crystal; space group; system; lab value; functional; remark; result
ordered PbS0.25Se0.625Te0.125; Pm, no. 6; -; -; r²SCAN; doubtful; effective mass of electrons 0.16 m0
Sn2CuAu; Pmma, no. 51; sheared by +3% between the [100] and [001] axes; -; GGA-PBEsol; -; "electronic DOS in a window of about ±0.2 eV centered on the Fermi energy 0.352 states/eV per atom; energy relative to the unstrained structure 2.166 meV atom⁻¹; stress in shear 1.116 GPa"
InGaO3; R-3; +1.2% biaxial strain in the (0001) plane; unstrained InGaO3 (β-Ga2O3 type, C2/m): band gap 3.3 eV (approximate); HSE06@PBE; -; theoretical bandgap energy 3.11 eV
cadmium germanium diarsenide; Aem2, no. 39; -; -; GGA-PBE; -; atomic volume 26.5 A^3/atom
CoIrMo2; P3m1, no. 156; biaxially strained by +1% in the (0001) plane; -; GGA-PBEsol; -; "electronic DOS in a window of about ±0.2 eV centered on the Fermi energy 1.002 states/eV per atom; Fermi-surface average of v_F 3.385 10⁵ m/s; spin polarization near the Fermi level -18.74 %; maximum spin magnetic moment on a single atom 0.728 μB; energy relative to the unstrained structure 4.552 meV atom⁻¹; mean in-plane stress (negative in compression) 5.321 GPa"
PdIrSi; Amm2; on the lattice of PdNiSi; -; r2SCAN+rVV10; -; electronic DOS in a window of about ±0.2 eV centered on the Fermi energy 0.478 states/eV per atom
AgBO2; I-42d; -; -; GGA-PBE; -; theoretical bandgap energy 1.23 eV
titanium(IV) oxide; P3221, no. 154; biaxially strained by -2.4% in the (11-20) plane; unstrained TiO2 (anatase, I41/amd): band gap 3.2 eV (bulk); GFN1-xTB (tight binding); -; theoretical bandgap energy 3.17 eV
Sn3C2Ge; I-4m2; +2% uniaxial strain along [110], other dimensions held; -; PBE+D3(BJ); doubtful; electronic DOS in a window of about ±0.2 eV centered on the Fermi energy 0.098 states/eV per atom
CuAg2Co; Pmm2, no. 25; at p = 12 GPa; -; GGA-PBEsol; -; "longest Co bond length in the first coordination shell 2.716 Å; volumetric strain -6.698 %"
YI3; -; sheet, on the lattice of SbI3; -; GGA-PBEsol; doubtful; hole conductivity effective mass (directional harmonic mean) 0.576 m0
ordered AlP0.8As0.2; I-4, no. 82; -; -; r²SCAN; -; lowest optical phonon frequency at Γ (imaginary shown as negative) 148.5 cm^-1
YAlN2; I41/amd; -; -; GGA-PBEsol; -; atomic volume 11.7 A^3/atom
GaAlS3; R32, no. 155; -; -; GGA-PBEsol; -; effective mass of electrons 0.46 m0
ordered Hf0.5Zr0.5O2; P-4m2, no. 115; at p = 16 GPa; -; GGA-PBEsol; -; "a 3.503 Å; c-axis length 4.996 Å; crystallographic density D_x 9.038 g/cc; mean nearest-neighbour distance 2.065 Å; shortest center-to-vertex distance in the O coordination polyhedron 2.059 Å; longest O bond length in the first coordination shell 2.070 Å"
spinel mercury thioindate; -; -; density 5.79 g/cm³ (spinel, directly measured density), a = 10.812 Å (spinel); GGA-PBEsol; -; "crystallographic density D_x 5.755 g/cc; mean nearest-neighbour distance 2.565 Å; a 10.88 Å; In-site bond length averaged over the 6 nearest neighbours 2.617 Å"
Sn3Sb; Pm, no. 6; lattice parameters set to Bi3Sb values; -; GGA-PBEsol; -; electronic DOS in a window of about ±0.2 eV centered on the Fermi energy 0.678 states/eV per atom
copper aluminium ditelluride; R-3m, no. 166; -; CuAlTe2 (chalcopyrite, I-42d): Debye temperature 303 K; SevenNet-l3i5 (machine-learned potential); -; "C44 14.77 GPa; VRH Poisson's ratio 0.332; polycrystalline longitudinal sound velocity 3.723 km/s; polycrystalline transverse sound velocity 1.867 km/s; elastic Debye temperature θ_D 221.1 K"
GeSi2N4; Pm, no. 6; ε_biax = +2.4% in the (100) plane, all other strains zero; -; revPBE; -; theoretical E_g^dir 3.302 eV
GeSnSTe; P4/mmm; -; -; rev-vdW-DF2; -; atomic volume 25.9 A^3/atom
WZrN; Cm, no. 8; -; -; r²SCAN; -; ΔE_f -0.85 eV per atom
ordered YTa0.5Nb0.5O4; P2, no. 3; +3% uniaxial deformation along [010]; -; GGA-PBE; -; "hole conductivity effective mass (directional harmonic mean) 2.148 m0; energy relative to the unstrained structure 3.429 meV atom⁻¹; σ (uniaxial, tension positive) 2.902 GPa"
RuCo2PdGe2; P-6m2, no. 187; -; -; GGA-PBE; doubtful; electronic DOS in a window of about ±0.2 eV centered on the Fermi energy 1.323 states/eV per atom
BiGaTe4; P2/m, no. 10; -; -; PBE+D3(BJ); -; "crystallographic density D_x 7.358 g/cc; mean nearest-neighbour distance 2.918 Å; a 6.997 Å; lattice parameter b 3.300 Å; c-axis length 7.790 Å; lattice angle β of the conventional cell 98.03 degrees"
MoCr3; Cmmm; -; -; GGA-PBE; -; "electronic DOS in a window of about ±0.2 eV centered on the Fermi energy 0.746 states/eV per atom; Fermi-surface average of v_F 4.844 10⁵ m/s"
TiHf2S5Se; -; freestanding sheet; -; GGA-PBEsol; -; effective mass of electrons 0.52 m0
6H-SiC; P63mc; started as P63mc; formation enthalpy -65.2 kJ/mol (6H, 298 K); GGA-PBE; doubtful: it includes the strain energy of another functional's geometry; ΔE_f -0.27 eV per atom
BNT; P4mm, no. 99; at p = 2 GPa; -; GLLB-SC; doubtful; effective mass of electrons 0.97 m0
Ni6PtFe; P4/mmm, no. 123; +3% uniaxial deformation along [110], cell otherwise fixed; -; MACE-MPA-0 (machine-learned potential); -; "energy relative to the unstrained structure 10.85 meV atom⁻¹; σ (uniaxial, tension positive) 9.395 GPa"
scandium orthoaluminate; I4/mcm, no. 140; -; -; GGA-PBE; doubtful; hole conductivity effective mass (directional harmonic mean) 1.109 m0
ordered W0.25Mo0.75Te2; Imm2, no. 44; biaxially strained by -1.5% in the (010) plane; -; LDA; -; theoretical bandgap energy 0.68 eV
Ge2Sb2SeTe4; Cm, no. 8; -; -; r2SCAN+rVV10; -; atomic volume 30.1 A^3/atom